Computed values

| crystal | space group | system | theory | result |
|---|---|---|---|---|
| Ge₃Si₈C | P3m1 | As incorporated on the Si sublattice (As_Si) (site 5 of 8), 1 out of 32 | DFT-PBEsol | substitution energy 0.03 eV |
| ordered ZrTe₀.₇₅Se₀.₂₅ | Pm | - | DFT-PBEsol | calculated band gap 0.00 eV |